formula	case	functional	result
the first transition state in the aqueous cleavage of the Si-O bond of SiF3-OSiH3 (a cluster model of SiO2) by water (helped by NH4⁺)	3 further explicit waters, etchant at 1 mol/L, associative path; at this point: Si-O forms	ωB97M-V/SMD//B3LYP-D4	Wiberg index of the scissile Si–O bond to the leaving group 0.78; central Si atomic charge (IAO) 2.10 e; intrinsic atomic orbital (IAO) charge of the departing oxygen -1.02 e; Wiberg index for the partially formed Si-O bond 0.14
third transition state in the aqueous cleavage of the Si-O bond of Si(OH)3-OSiH3 (a cluster model of SiO2) by water (helped by H2PO4⁻)	3 further explicit waters, etchant at 1 mol/L, associative path; at this point: Si-O breaks and H transfer	ωB97M-V/SMD//B3LYP-D4	Wiberg index of the scissile Si–O bond to the leaving group 0.42; central Si atomic charge (IAO) 1.86 e; intrinsic atomic orbital (IAO) charge of the departing oxygen -0.92 e